Simulation summary

| crystal | space group | functional | remark | formation energy per atom [eV/atom] |
|---|---|---|---|---|
| Ag2SbTe2Se | Cmc2_1 | DFT-HSE06 | doubtful: it includes the strain energy of another functional's geometry | -0.05 |
| Ca5MgSe6 | P-62m | BLYP | doubtful: it includes the strain energy of another functional's geometry | -2.03 |
| ScBiS2 | C2/c | DFT-HSE06 | doubtful: it includes the strain energy of another functional's geometry | -1.39 |
| Ta6NbCo6 | R-3m | DFT-HSE06 | doubtful: it includes the strain energy of another functional's geometry | 0.08 |
| K2LiBP2 | C2/m | AM05 | - | -0.38 |
| Hf5ZrO6 | P-6 | SCAN+rVV10 | - | -2.95 |
| Y2RhSn | P2_1/m | optB88-vdW | doubtful: it includes the strain energy of another functional's geometry | -0.80 |
| NbVFe2 | P4/mmm | OFR2 | doubtful: it includes the strain energy of another functional's geometry | -0.10 |
| Co3Cu4 | R3m | DFT-r2SCAN | - | 0.07 |
| ScAgGa | P6_3/mmc | r²SCAN+rVV10 | - | -0.47 |
| AgHg2GaSe3S | Cm | PET-OMat-S (machine-learned potential) | - | -0.32 |
| Li3Ba2TaN4 | C2/c | DFT-r2SCAN | - | -1.08 |
| Ti4In2C | I4_1/amd | PET-OMat-S (machine-learned potential) | - | -0.45 |
| BaMg2Bi2 | I4/mmm | DFT-r2SCAN | - | -0.77 |
| ordered Mg0.5Hg0.5Te | Pmn2_1 | mBEEF | - | -0.64 |
| Hf2Ir | Fd-3m | DFT-PBEsol | - | -0.67 |